r²SCAN+rVV10 predicts that GaNi4Ta (No. 12) has an enthalpy of formation of -0.29 eV per atom.
HSE06 hybrid DFT predicts that V2AuS4 (Imm2) (remark: doubtful: it includes the strain energy of another functional's geometry) has an enthalpy of formation of -0.85 eV per atom.
optB88-vdW predicts that OsSbTe (No. 14) (remark: doubtful: it includes the strain energy of another functional's geometry) has an enthalpy of formation of 0.15 eV per atom.
HSE06 hybrid DFT predicts that InZnScMg (No. 216) (remark: doubtful: it includes the strain energy of another functional's geometry) has an enthalpy of formation of -0.29 eV per atom.
WC predicts that VZrHf5Sb2 (No. 38) (remark: doubtful: it includes the strain energy of another functional's geometry) has an enthalpy of formation of -0.34 eV per atom.
SCAN+rVV10 predicts that MnIr3 (P63/mmc) (remark: not the ground state) has an enthalpy of formation of -0.22 eV per atom.
HSE06 hybrid DFT gives GaTi4C2S (No. 187) (remark: doubtful: it includes the strain energy of another functional's geometry) an enthalpy of formation of -1.16 eV per atom.
r2SCAN meta-GGA gives MgMnIn4Se5S3 (P1) (remark: doubtful: it includes the strain energy of another functional's geometry) an enthalpy of formation of -0.86 eV per atom.
HSE06 hybrid DFT gives Sc6YLa (No. 187) an enthalpy of formation of 0.04 eV per atom.
DFT (PBEsol) gives AlGaInAs3 (No. 156) an enthalpy of formation of -0.29 eV per atom.
r2SCAN meta-GGA predicts that Sn6Pb6S8TeSe3 (No. 8) (remark: doubtful: it includes the strain energy of another functional's geometry) has an enthalpy of formation of -0.51 eV per atom.
DFT (PBEsol) gives Mo5Nb6Ge (No. 71) an enthalpy of formation of -0.15 eV per atom.
HSE06 hybrid DFT gives Rh2Au2Ge2Se7S (No. 8) an enthalpy of formation of -0.39 eV per atom.
DFT (PBEsol) gives AlScGeSe (No. 119) an enthalpy of formation of -0.67 eV per atom.
r2SCAN meta-GGA gives Sr4RuGaO8 (Cmmm) (remark: not the ground state) an enthalpy of formation of -2.54 eV per atom.
DFT (PBEsol) predicts that Zn5S3Se2 (No. 44) has an enthalpy of formation of -0.76 eV per atom.